Computed values

r2SCAN-L predicts that Sb on the P site (8-fold site) in Rh4Y2MgP3 (C222) (1-in-9 replacement) has a near-Fermi-level density of states (DOS, window half-width ≈ 0.4 eV) of 0.470 states/eV per atom.